First-principles data

When ZrTi5C2N2 [#5] is calculated with GGA-PBEsol, the near-Fermi-level density of states (DOS, window half-width ≈ 0.2 eV) is 0.757 states/eV per atom.
We ran TPSS on Sr2TiCrO6 [#123] and found that its near-Fermi-level density of states (DOS, window half-width ≈ 0.2 eV) is 0.325 states/eV per atom, its spin polarization P close to the Fermi level is 100 % and its largest atomic spin magnetic moment is 1.846 μ_B.
When SrSi [#63] is calculated with LAK, the near-Fermi-level density of states (DOS, window half-width ≈ 0.2 eV) is 0.270 states/eV per atom and the mean carrier speed at the Fermi energy is 3.861 10⁵ m/s.
We ran LAK on W3Mo5 [#5] ((001)-plane biaxial strain: +2.4%) and found that its near-Fermi-level density of states (DOS, window half-width ≈ 0.2 eV) is 0.483 states/eV per atom.